## amorphous InGaZnO4 (a-InGaZnO4), In atom (bonded to 5 O; 3.76 Å from the defect) at an O vacancy (charge +2; the missing O was bonded to 1 In, 1 Ga and 1 Zn; nearest metals In at 1.7 Å, Zn at 2.1 Å, Zn at 3.0 Å, Ga at 3.1 Å and Ga at 3.4 Å)
DFT (r2SCAN) results
remark: such values missed their lab check, which had only other elements; a learned potential made the glass; includes a lasting rearrangement of the glass
nuclear quadrupole interaction constant C_Q(¹¹⁵In): 200 MHz
ηQ: 0.50